crystal  space group  case  functional  remark  relative energy vs. I$\bar{4}$2m ordering [meV/atom]
Au2 Cd1 Ge1 Te4  Amm2  -  HSE06 hybrid DFT  doubtful: it includes the strain energy of another functional's geometry  61.18
Cu2BiScSe4  Amm2  -  DFT-LDA  doubtful: it includes the strain energy of another functional's geometry  -6.381
Cd1 Hg2 S4 Zn1  C2  -  SevenNet-0 (machine-learned potential)  -  -0.472
MgAgZn2Se4  Ama2  -  DFT-LDA  doubtful: it includes the strain energy of another functional's geometry  -13.09
Cd1 Cu2 Ge1 Se4  C2  -  r2SCAN meta-GGA  -  13.82
As4 In2 Mg1 Sn1  Aem2  -  HSE06 hybrid DFT  -  10.07
Ga4 Sb2 Sn1 Te1  Fmm2  Fmm2 atomic arrangement  DFT-LDA  doubtful: it includes the strain energy of another functional's geometry  13.34